Simulation summary

## CuMo₂Ti₃ (P3̄m1)
r²SCAN results
formation energy: -0.07 eV per atom